## GaAl2P2Sb (space group P3m1)
PET-OMat-S (machine-learned potential) results
shear modulus (Hill average): 36.88 GPa
Young's modulus (Hill average): 93.04 GPa
elastic constant C11: 118.5 GPa
elastic constant C12: 38.91 GPa
elastic constant C13: 33.87 GPa
elastic constant C33: 135.2 GPa